O grain-boundary diffusion in the Σ = 11 (113)[1-10] symmetric tilt GB of FCC Au
functional: PBEsol
remark: the same calculation in r2SCAN missed its lab check
E_seg relative to the most stable bulk Au site (negative = bound): -0.43 eV